[r²SCAN] monoclinic HfO2 [P21/c], C_{O}-Zr_{Hf}, net charge -2, at the O lattice position having 4 Hf atoms 2.14 to 2.25 Å away: Bader charge on a single O atom at 3.2 Å from the defect centre, the lower of 2 distinct values there = -1.35 e, partial charge q from Bader analysis of one O atom 3.2 Å away from the defect center, the higher in signed value of 2 types there = -1.29 e, Bader atomic charge at a single O site (distance to defect centre: 3.4 Å) = -1.35 e, Bader atomic charge at a single O site (distance to defect centre: 3.5 Å) = -1.30 e, Bader atomic charge at a single Hf site (distance to defect centre: 3.8 Å) = 2.63 e, Bader atomic charge at a single O site (distance to defect centre: 3.9 Å) = -1.29 e
[r2SCAN on r2SCAN+rVV10 geometries] α-cristobalite SiO2(101) surface with 4.9 single silanol groups per nm², O atom (in Cl3H2HfO2Y; bonded to 2 H and Y) of the adsorbed product of the step Y-O-H* + HfCl4 → Y-O-HfCl3* + HCl (earlier: YCp3 binds at O-H and loses Cp as CpH, then H2O replaces the grafted group's Cp with OH, releasing CpH (twice)), at a coverage of 0.61/nm² (remark: one OH had gained or lost an atom beforehand, which the equation doesn't show; the product may have lower forms): ground-state partial charge on O from Bader analysis = -1.27 e, atoms-in-molecules (AIM) charge on O with the core vacancy present and its charge counted = -0.82 e, Bader electrons gained by the adsorbate upon core-hole creation (overestimates the charge transfer) = 0.12